Calculated properties

[r2SCAN] diamond:B (Fd-3m host, 0.781% B occupancy of the C sites, 1.4×10²¹ dopants per cm³), neutral dopants in a periodic supercell, undoped r2SCAN lattice parameters, without SOC (remark: the same calculation in HSE06 missed its lab check): optical effective mass of the holes = 0.514 m_e, unscreened plasma energy = 1.93 eV
[TASK on r²SCAN geometries] BAs (space group F-43m) doped with 5.7×10²⁰ cm⁻³ Ge occupying 1.56% of the As sublattice, neutral dopants in a periodic supercell, undoped r2SCAN lattice parameters, without SOC (remark: the same calculation in HSE06 missed its lab check): optical effective mass of the holes = 0.298 m_e, unscreened plasma energy = 1.62 eV
[r2SCAN] GaP (space group F-43m) doped with 3.9×10²⁰ cm⁻³ Mg occupying 1.56% of the Ga sublattice, neutral dopants in a periodic supercell, undoped r2SCAN lattice parameters, without SOC (remark: the same calculation in HSE06 missed its lab check): optical effective mass of the holes = 0.465 m_e, unscreened plasma energy = 1.07 eV
[r2SCAN] AlAs (F-43m) with Si on 3.12% of the As sites (6.8×10²⁰ cm⁻³), periodic array of neutral dopants, at the undoped r2SCAN lattice, no spin-orbit coupling (remark: the same calculation in HSE06 missed its lab check): optical effective mass of the holes = 0.554 m_e, unscreened plasma energy = 1.30 eV